{"compound": "InCa₅", "space_group": "P4/mmm, No. 123", "method": "r2SCAN", "density of states within about 0.4 eV of the Fermi energy [states/eV per atom]": 0.876}
{"compound": "RhRu₂Ta", "space_group": "P4/mmm, No. 123", "method": "HSE06", "density of states within about 0.4 eV of the Fermi energy [states/eV per atom]": 0.745}
{"compound": "SnGe11", "space_group": "R3", "system": "neutral Ge vacancy (site 4 of 7), 48-atom cell", "method": "BEEF-vdW", "density of states within about 0.4 eV of the Fermi energy [states/eV per atom]": 0.170}
{"compound": "Zr3Ni4Si4", "space_group": "Immm", "system": "Hf substituting for Zr (12-fold site), 1 in 9", "method": "r2SCAN+rVV10", "density of states within about 0.4 eV of the Fermi energy [states/eV per atom]": 0.370}
{"compound": "Sc₄TeSe₃", "space_group": "Pmmm, No. 47", "system": "neutral selenium vacancy (site 1 of 2), simulation box of 32 atoms", "method": "HSEsol", "density of states within about 0.4 eV of the Fermi energy [states/eV per atom]": 0.525}
{"compound": "Fe₂CrMgB₄", "space_group": "Pmmm, No. 47", "method": "r2SCAN+rVV10", "density of states within about 0.4 eV of the Fermi energy [states/eV per atom]": 0.326, "spin polarisation in the vicinity of the Fermi level [%]": -17.89, "highest spin magnetic moment among all atomic sites [Bohr magnetons]": 1.709}
{"compound": "beta-CuPd", "system": "tungsten at the copper position, 1 out of 16", "method": "r2SCAN", "density of states within about 0.4 eV of the Fermi energy [states/eV per atom]": 0.393}
{"compound": "TiAl2", "space_group": "I41/amd", "system": "Mg substituting for Ti, 25% Mg", "method": "PBEsol", "density of states within about 0.4 eV of the Fermi energy [states/eV per atom]": 0.436}
{"compound": "BaAu₂GeSn", "space_group": "P4/nmm, No. 129", "method": "HSE06", "density of states within about 0.4 eV of the Fermi energy [states/eV per atom]": 0.371}
{"compound": "AlWO₄", "space_group": "Cmmm, No. 65", "method": "LDA", "density of states within about 0.4 eV of the Fermi energy [states/eV per atom]": 0.198}
{"compound": "Ca3Ta3WN8", "space_group": "R-3m", "method": "HSE06", "density of states within about 0.4 eV of the Fermi energy [states/eV per atom]": 0.302}
{"compound": "Pb₂IrLiO₆", "space_group": "R3, No. 146", "method": "r2SCAN", "density of states within about 0.4 eV of the Fermi energy [states/eV per atom]": 0.366}
{"compound": "PbPt₅Si", "space_group": "P4/mmm, No. 123", "system": "neutral lead interstitial, simulation box of 28 atoms", "method": "r2SCAN", "density of states within about 0.4 eV of the Fermi energy [states/eV per atom]": 0.334}
{"compound": "MnP-type platinum monosilicide", "method": "rev-vdW-DF2", "density of states within about 0.4 eV of the Fermi energy [states/eV per atom]": 0.241}
{"compound": "Zn₂Ta", "space_group": "P6₃/mmc, No. 194", "system": "mercury at the zinc position (6-fold site), 1 out of 24", "method": "MVS", "density of states within about 0.4 eV of the Fermi energy [states/eV per atom]": 0.505}
{"compound": "Al₂InY₅", "space_group": "Fmmm, No. 69", "system": "neutral yttrium-on-indium antisite, simulation box of 32 atoms", "method": "HSE06", "density of states within about 0.4 eV of the Fermi energy [states/eV per atom]": 0.831}